## the reaction Ru(CH3)Cp(CO)2(g) + 7 O2(g) → Ru(s) + 8 CO2(g) + 4 H2(g)
optB88-vdW//rev-vdW-DF2 results
remark: this method missed its lab check, putting depositions too far uphill
ΔE_rxn (electronic): -28.72 eV
reaction free energy at 200 °C with each gas at 1 bar: -31.12 eV
reaction free energy at 300 °C with each gas at 1 bar: -31.52 eV
reaction free energy at 400 °C with each gas at 1 bar: -31.94 eV

## reaction MoO2I2(g) + 4 BH3(g) → Mo(s) + 2 BH2OH(g) + 2 BH2I(g) + H2(g)
r2SCAN+rVV10//rev-vdW-DF2 results
remark: this method missed its lab check, putting depositions too far uphill
ΔE_rxn (electronic): -3.81 eV
reaction free energy at 200 °C with each gas at 1 bar: -3.59 eV
reaction free energy at 300 °C with each gas at 1 bar: -3.59 eV
reaction free energy at 400 °C with each gas at 1 bar: -3.58 eV

## reaction Al(CH3CH(CH2)CH3)3(g) + Ir(acac)(CO)2(g) → IrAl(s) + CH3C(O)CHCCH2(g) + 2 CH3C(CH2)CH3(g) + CH3CCH(g) + 3 CO(g) + 4 H2(g), acac: acetylacetonate
rev-vdW-DF2 results
remark: this method missed its lab check, putting depositions too far uphill
ΔE_rxn (electronic): 7.56 eV
reaction free energy at 200 °C with each gas at 1 bar: 0.01 eV
reaction free energy at 300 °C with each gas at 1 bar: -1.30 eV
reaction free energy at 400 °C with each gas at 1 bar: -2.62 eV

## reaction Rh(hfac)(CO)2(g) + 1/2 Al(CH3)3(g) → Rh(s) + 1/2 Al(hfac)(CH3)2(g) + 1/2 Hhfac(g) + 1/4 C2H4(g) + 2 CO(g), Hhfac: hexafluoroacetylacetone (enol), hfac: hexafluoroacetylacetonate
optB88-vdW//rev-vdW-DF2 results
remark: this method missed its lab check, putting depositions too far uphill
ΔE_rxn (electronic): 0.46 eV
reaction free energy at 200 °C with each gas at 1 bar: -0.79 eV
reaction free energy at 300 °C with each gas at 1 bar: -1.03 eV
reaction free energy at 400 °C with each gas at 1 bar: -1.27 eV

## reaction 3 Al(CH3CH(CH2)CH3)3(g) + Ti(N(CH3)2)4(g) → Al3Ti(s) + 9 CH3C(CH2)CH3(g) + 4 CH3NCH2(g) + 13/2 H2(g)
rev-vdW-DF2 results
remark: this method missed its lab check, putting depositions too far uphill
ΔE_rxn (electronic): 11.24 eV
reaction free energy at 200 °C with each gas at 1 bar: -1.39 eV
reaction free energy at 300 °C with each gas at 1 bar: -3.61 eV
reaction free energy at 400 °C with each gas at 1 bar: -5.84 eV

## the reaction Mo(C6H6)2(g) + 2 SiH2I2(g) → MoSi2(s) + 2 C6H6(g) + 4 HI(g)
optB88-vdW//rev-vdW-DF2 results
remark: this method missed its lab check, putting depositions too far uphill
ΔE_rxn (electronic): -0.24 eV
reaction free energy at 200 °C with each gas at 1 bar: -2.20 eV
reaction free energy at 300 °C with each gas at 1 bar: -2.57 eV
reaction free energy at 400 °C with each gas at 1 bar: -2.95 eV

## reaction Sc(Me-amd)Cp2(g) + Al(N(CH3)2)3(g) → ScAl(s) + 3 CH3NCH2(g) + 6 C2H2(g) + 2 HCN(g) + 4 H2(g), Me-amd: N,N'-dimethylacetamidinate
rev-vdW-DF2 results
remark: this method missed its lab check, putting depositions too far uphill
ΔE_rxn (electronic): 24.40 eV
reaction free energy at 200 °C with each gas at 1 bar: 13.13 eV
reaction free energy at 300 °C with each gas at 1 bar: 11.15 eV
reaction free energy at 400 °C with each gas at 1 bar: 9.15 eV

## the reaction RhCl(PF3)2(g) + 2 Al(CH3)3(g) → RhAl(s) + Al(CH3)2Cl(g) + 2 PF3(g) + 4 CH3(g)
optB88-vdW//rev-vdW-DF2 results
remark: this method missed its lab check, putting depositions too far uphill
ΔE_rxn (electronic): 3.71 eV
reaction free energy at 200 °C with each gas at 1 bar: 0.69 eV
reaction free energy at 300 °C with each gas at 1 bar: 0.16 eV
reaction free energy at 400 °C with each gas at 1 bar: -0.37 eV